First-principles data

We ran binary-encounter-Bethe (BEB) theory on G0W0 levels//ωB97X-D3(BJ) on gaseous CoCp(SMe2) (name: (cyclopentadienyl)(dimethyl sulfide)cobalt) (remark: not checked against measurements) and found that its peak electron-impact TICS is 27.9 Å² and its E(σ_max) for electron-impact ionization is 76 eV.

When the Ti-Al pair (TiMg–AlMg) in B1 MgO (charge 0, spin 3/2, about C2v symmetry, nucleus: O with 6 Mg at 2.09 to 2.11 Å, 3.63 Å from the atom with the most spin, mean of 4 alike) is calculated with r2SCAN on HSE06 geometries, the ¹⁷O quadrupole coupling constant is -0.34 MHz and the spin-up minus spin-down electron count in the atom's Voronoi cell is 0.008 electrons.

We ran r2SCAN+rVV10 on the reaction Ga-O + HBr → Ga-Br + H-O of one molecule with one Ga-O bond in Ga₂O₃ (amorphous) (one representative bond, d(Ga–O) = 2.01 Å, forming ∠Ga–O–Ga = 112° and 136°, attacked Ga bound to 6 O, leaving O to 3 Ga) (remark: this method missed its lab check on reaction energies; a learned potential made the glass; other bonds change too; the search is unsure in glasses with a metal; the molecule falls apart with no barrier; includes a lasting rearrangement of the glass) and found that its ΔE_rxn (vs. free molecule + empty glass, negative = favourable) is 1.86 eV.

When a surface Ru atom (bonded to 9 Ru, and to Hf of the adsorbate; 0.1 Å below the adsorbate-free surface's top heavy atom) beside intact adsorbed Hf(OtBu)4 on adsorbate-free Ru(0001) (surface coverage 0.63 nm⁻²) is calculated with PBEsol ΔSCF on r2SCAN+rVV10 geometries (remark: its lab check passed, but had no case like this), the Ru 3d5/2 core-level binding energy relative to EF (calibrated against one experimental peak) is 279.52 eV and the Ru 3d5/2 CLS relative to the substrate component is -0.47 eV.

We ran r2SCAN on an O atom (bonded to 2 In and 2 Zn; 2.26 Å from the defect) at an O vacancy (charge +2; the missing O was bonded to 3 In and 1 Zn; nearest metals In at 2.0 Å, Zn at 2.2 Å, In at 2.2 Å, In at 2.9 Å and Zn at 3.1 Å) in amorphous indium gallium zinc oxide with an atomic ratio of In:Ga:Zn = 10:1:1 (remark: not checked against measurements; a learned potential made the glass; includes a lasting rearrangement of the glass; without the cell's charged background, about 0.2 eV higher per unit of positive charge; with the core hole its sign may differ) and found that its initial-state ΔBE(O 1s) vs. the O mean in the defect-free film is 0.48 eV and its initial-state O 1s core-level binding energy shift relative to the same atom in the defect-free structure is 0.30 eV.

When an extra S atom in amorphous TiSi (in one cell, at the most stable site, with nearby atoms Ti 2.28, Ti 2.30, Ti 2.38, Ti 2.50, Ti 2.54, Ti 2.69, Ti 2.72 Å away, without zero-point energy) is calculated with r2SCAN (remark: not checked against measurements; a site's energy may be too low, if the glass itself settled; a most stable site has a host atom moved to another place, and a lower one may have been missed; a learned potential made the glass), the solution energy E_sol at the lowest-energy site (per atom, referenced to triplet S₂ gas) is -2.30 eV.

We ran r2SCAN with HSE06 band edges on Cu on Y's site in YAG (Y3Al5O12) (space group Ia-3d) (remark: this method missed its lab check on levels) and found that its ZPL energy for hole capture by the -2 charge state is 4.07 eV, its relaxation energy for hole capture in charge state -2 is 1.14 eV, its ⟨ħω⟩ (h⁺ capture, initial q = -2) is 59 meV, its S (Huang–Rhys, lower bound) for h⁺ capture at q = -2 is 19.2, its classical barrier for nonradiative hole capture in charge state -2 is 1.89 eV and its PL FWHM (300 K, hole capture, initial charge -2) is 0.68 eV.

We ran r2SCAN+rVV10 on the band of the rock of CH3 bonded to N (mixed with the antisymmetric deformation of CH3 bonded to N; the highest in wavenumber of 3 such; 4 modes per cell) at the reacting site after the step Hf(NMe2)4 → Hf(NMe2)3* + NMe2* on bare Ge(100), with buckled dimers (p(2×2)) (1.3 nm² cell) (remark: not checked against measurements; the product may have lower forms) and found that its IR intensity per cell with the field normal to the surface is 16 km/mol.

We ran r2SCAN+rVV10//rev-vdW-DF2 on SiH₂I₂* → SiHI₂* + H* on Si-terminated IrSi(011) (b < a < c) with 8.9 Cl nm⁻² preadsorbed (slab cell with a surface area of 1.57 nm²) (remark: the same calculation in rev-vdW-DF2 missed its lab check on clean surfaces' barriers; only an estimate, as no saddle converged) and found that its ETS − E(separately adsorbed products) is 2.52 eV and its energy of the activated complex relative to the reactant in the gas phase is 0.60 eV.

We ran r2SCAN molecular dynamics on the recoil ejection of H from the surface of AlN(10-10), with one NH2 on each top Al and one H on each top N (kick along the outward normal to the H atom, which has 1 H-N bond to the surface and is outermost, 0.93 nm² cell at 0 K, one trajectory after a recoil of 5.518 eV) and found that its peak pull-back force F_max(H) is 5.17 eV/Å, its height gained by the hydrogen atom at the force maximum is 0.53 Å, its trajectory angle to the surface normal upon detachment of the hydrogen is 41 degrees, its lateral kinetic energy of the H atom as it clears the surface is 0.17 eV, its kinetic energy of the substrate when H clears the surface is 0.15 eV and its largest substrate-atom displacement u_max at the instant the emitted H gets clear is 0.35 Å.

When one sulfur atom on free-standing monolayer hexagonal BN with a Stone–Wales defect (inequivalent top and bottom sides of the relaxed defect, top assigned to one of them by convention) is calculated with rev-vdW-DF2 on r2SCAN+rVV10 geometries (remark: r2SCAN+rVV10 missed the one such barrier measured; bonds of the sheet break open; new bonds form within the sheet; leaves out a step that changes one of the sheet's bonds; the atom heals the defect; only between two bound sites, not for getting free; partly strain, at r2SCAN+rVV10's lattice constant), the penetration barrier from the upper side, relative to the initially adsorbed state is 2.03 eV and the permeation barrier from below, referenced to the landing site is 2.03 eV.

When a W-on-Hf substitution (WHf) in polar orthorhombic HfO₂ (space group No. 29) (charge -3, spin 1/2, about C1 symmetry, nucleus: Hf with 7 O at 2.03 to 2.28 Å, 3.04 Å from the atom with the most spin) is calculated with HSE06 (remark: hardly checked against measurements for such a metal; the electron may be partly the host's own; the isotropic part lacks core polarization), the isotropic component of the ¹⁷⁷Hf hyperfine tensor is -11.5 MHz and the ¹⁷⁷Hf dipolar HFC A_dip (A∥ = A_iso + 2A_dip) is 0.86 MHz.

When an O atom (bonded to 4 In; 3.84 Å from the defect) at an O vacancy (charge 0; the missing O was bonded to 3 In and 1 Zn; nearest metals In at 1.8 Å, In at 2.1 Å, Zn at 2.4 Å, In at 2.4 Å and Ga at 2.9 Å) in amorphous indium gallium zinc oxide with an atomic ratio of In:Ga:Zn = 3:1:1 is calculated with LAK on r2SCAN geometries (remark: such values missed their lab check; a learned potential made the glass; the sign means little, as η is near 1), the ¹⁷O quadrupolar coupling constant C_Q is -1.63 MHz.

We ran HISS + transition-state theory with r2SCAN prefactors on one H sitting in an O vacancy of amorphous In-Mg oxide having In:Mg = 5:1 (average over sites) (remark: a learned potential made the glass; not checked against measurements) and found that its log₁₀ Γ (Γ in s⁻¹), minimum-barrier hop from metal-bonded H to hydroxyl, charge +1, T = 100 °C is -3.7, its log₁₀ Γ (Γ in s⁻¹), minimum-barrier hop from metal-bonded H to hydroxyl, charge +1, T = 250 °C is 1.0 and its log₁₀ Γ (Γ in s⁻¹), minimum-barrier hop from metal-bonded H to hydroxyl, charge +1, T = 400 °C is 3.8.

We ran r2SCAN on the H-vacancy pair (Hᵢ–V_C) in 4H-SiC (C site with quasi-cubic stacking, spin magnetic moments of 1 μB in the +2 charge state and 0 μB in the +1 charge state, with the +2 state in a metastable atomic configuration) (remark: one charge is never the lowest (negative U)) and found that its generalised configuration coordinate offset ΔQ between the +2 and +1 charge states is 1.89 amu^½ Å and its largest atom displacement on changing charge state, +2/+1 is 0.30 Å.

We ran r2SCAN molecular dynamics on one impact of a neutral 25 eV H atom on WS₂ (monolayer) (incidence along the surface normal, lateral distance 0.49 Å to an S at the top and 1.42 Å to a W 1.6 Å below the top, slab temperature 0 K) (remark: not checked against measurements; the pseudopotentials make the closest collision's repulsion too low; a longer run might end differently; one trajectory, not a mean) and found that its number of target bonds broken and not re-formed is 0.00.